First-principles data

- trigonal HfSn$_2$S$_3$Se$_3$ (P3m1): rVV10 elastic stiffness constant C$_{13}$ 14.80 GPa, elastic stiffness constant C$_{33}$ 35.98 GPa, elastic stiffness constant C$_{44}$ 9.32 GPa, isotropic Poisson ratio (VRH) 0.261
- Ag2SnCl6 (R-3): vdW-DF3-opt1 m$_e$* 0.50 m_e